DFT results

Experiment gives BeSiN2 (Pna21) a density of 3.24 g/cm³ (298 K, X-ray). With DFT (r2SCAN), we obtain for orthorhombic beryllium silicon nitride a shear modulus of 188 GPa, a Young's modulus of 446 GPa, a Poisson ratio of 0.19, a density of 3.24 g/cm³, a hydrostatic bulk modulus of 236 GPa and a universal anisotropy index of 0.09.